First-principles data

Within PBE, Pd2FeMn in P4/mmm, #123 (remark: not the ground state; doubtful) is found to have a formation energy of -0.07 eV per atom.
Within r2SCAN, bismuth arsenate (BiAsO4) in Cmmm, #65 (remark: doubtful: it includes the strain energy of another functional's geometry) is found to have a formation energy of -1.13 eV per atom. In experiments on BiAsO4 (phase not stated), the formation enthalpy is -795.21 kJ/mol (298.15 K).
Within r2SCAN, Ca2Sb in I4/mmm, #139 (remark: doubtful: it includes the strain energy of another functional's geometry) is found to have a formation energy of -1.04 eV per atom.
Within PBEsol, AlSb in Immm is found to have a formation energy of 0.05 eV per atom. Experiment gives AlSb (F-43m) a formation enthalpy of -50.2 kJ/mol, or -0.26 eV/atom.
Within SCAN, VTi2TaO8 in Pmmm, #47 (remark: doubtful: it includes the strain energy of another functional's geometry) is found to have a formation energy of -3.11 eV per atom.
Within vdW-DF-cx, Zn2Mg5Se7 in Immm, #71 is found to have a formation energy of -1.11 eV per atom.
Pb2SiGe3 in P3m1 was studied in r2SCAN+rVV10, where its formation energy equals 0.32 eV per atom.
PtIrW2 in Pmm2, #25 was studied in optB88-vdW, where its formation energy equals -0.28 eV per atom.
Within BLYP, A15 vanadium-gallium in Pm-3n, #223 is found to have a formation energy of -0.10 eV per atom.
Ni6RuIrSi8 in Pm, #6 was studied in LAK (remark: doubtful: it includes the strain energy of another functional's geometry), where its formation energy equals -0.40 eV per atom.
Within vdW-DF-cx, In3Ag5Au4 in P3m1, #156 is found to have a formation energy of -0.11 eV per atom.
MnPtTe2 in Imm2 was studied in PET-OMat-S (machine-learned potential), where its formation energy equals -0.17 eV per atom.
Within PBE, Al4Ni12PtY6 in Im-3m, #229 is found to have a formation energy of -0.61 eV per atom.
VInCa2O6 in P2_1/c, #14 was studied in LAK (remark: doubtful: it includes the strain energy of another functional's geometry), where its formation energy equals -2.73 eV per atom.
Within SevenNet-l3i5 (machine-learned potential), SnAsO3 in Fm-3m, #225 is found to have a formation energy of -0.88 eV per atom.
Within MACE-MPA-0 (machine-learned potential), AlBNP in P-6m2, #187 (remark: doubtful: it includes the strain energy of another functional's geometry) is found to have a formation energy of -0.46 eV per atom.